| Crystal | Symmetry | Case | Theory | Electron affinity [eV] |
|---|---|---|---|---|
| Pb4CdS5 (lead cadmium sulfide) | I4 | (110) slab, 12.9-Å-thick slab | DFT-r2SCAN | 2.98 |